We ran DFT-r2SCAN on the (111) facet of cubic TiW<sub>3</sub>N<sub>4</sub> in Pm-3m (N (out of 4 N) termination above TiW<sub>3</sub>) and found that its workfunction is 5.13 eV.
We ran DFT-r2SCAN on the (11-1) surface of Li4(O2)3 in Cc (ending in 2 O over 2 Li) and found that its workfunction is 5.07 eV.
When the (10-1) facet of monoclinic AgMgSn<sub>2</sub>Te<sub>4</sub> in P2/m (MgSnTe<sub>2</sub> termination above Te) is calculated with r²SCAN+rVV10, the workfunction is 4.49 eV.
We ran DFT-r2SCAN on the (0001) facet of hexagonal BaGaGe in P6<sub>3</sub>/mmc (Ba termination above Ga) and found that its workfunction is 2.63 eV.